DFT results

- C₈H₈CuN₆O₄ in P2₁/c: r2SCAN+rVV10 closest N–H contact distance 1.02 angstrom, closest C–H contact distance 1.08 angstrom, closest C–N contact distance 1.16 angstrom, closest O–N contact distance 1.24 angstrom, closest C–O contact distance 1.33 angstrom, closest Cu–N contact distance 1.95 angstrom
- Na₃Sc₂NpSe₆ in C2/m: r2SCAN abs(m_spin) on Np (SOC) 3.54 Bohr magnetons